Calculated properties

## Mn at the (21-31) twin boundary in hcp Ru, substituting on the most compressed Ru site, one solute atom per 0.93 nm²
r2SCAN meta-GGA results
remark: this method missed its lab check
segregation energy ΔE_seg from a bulk Ru substitutional site (negative if bound): -0.13 eV